First-principles data

When a near-interface Si dangling bond with two Si and one Ge back-bonds at SiO2 on Si-strained Si0.5Ge0.5(001) (0.8 Å into the Si0.5Ge0.5 from interface 2, total charge 0, reaction: Si-H + H2O → Si-OH + H2) is calculated with HISS (remark: one path at one site in one model; not checked against measurements), the reactant-state energy measured from the neutral passivated site and a gas-phase H2O molecule at infinite separation is 0.38 eV, the E(TS) w.r.t. isolated passivated site (q = 0) + gas-phase H2O is 1.82 eV and the relative energy of the final state (zero = neutral passivated site alone + H2O gas) is 0.28 eV. When bond cleavage in adsorbed MoF2 yielding MoF* + F* on the Mo/Si termination of tetragonal MoSi2(110) is calculated with RPBE//rev-vdW-DF2 (remark: this method puts whole depositions too far uphill), the ΔE_rxn (species adsorbed separately) is 0.07 eV. When the band of the antisymmetric C-H stretch of CH2 bonded to C and N (one mode per cell) at the reacting site after the step O-H* + SiMe3(NEt2) → O-SiMe2(NEt2)* + CH4 on hydroxylated α-cristobalite SiO2(101) (single silanols, 4.9 OH/nm²) (A_cell = 1.6 nm²) is calculated with PBEsol (remark: the product may have lower forms), the bond length averaged over the stretching bonds is 1.105 Å. We ran ωB97X-D3(BJ) on gaseous Y(NEtMe)2(OH)⁺ (doublet, rearranged, cation of: bis(ethylmethylamido)(hydroxo)yttrium) and found that its Hirshfeld charge of the yttrium atom is 0.82 e and its unpaired spin population on yttrium from Hirshfeld analysis is 0.02.